DFT results

When Ga7 Ni9 (#221) is calculated with DFT-r2SCAN, the bulk elastic modulus is 184 GPa.

We ran DFT-PBE on B2 WMo (#221) and found that its bulk elastic modulus is 284 GPa.

When Cu3Au-type LiAu₃ is calculated with DFT-r2SCAN, the bulk elastic modulus is 114 GPa.

We ran DFT-r2SCAN on HfGaAl (Imma) and found that its bulk elastic modulus is 128 GPa.

We ran DFT-PBE on Ti2VO6 (P42/mnm) and found that its bulk elastic modulus is 172 GPa.

We ran DFT-PBE on Hf1 Mo4 Si3 (#12) and found that its bulk elastic modulus is 214 GPa.

When B1 C1 Gd1 Ni1 (#129) is calculated with DFT-r2SCAN, the bulk elastic modulus is 162 GPa.

We ran DFT-PBE on Ce2 Co3 Si1 (#194) and found that its bulk elastic modulus is 136 GPa.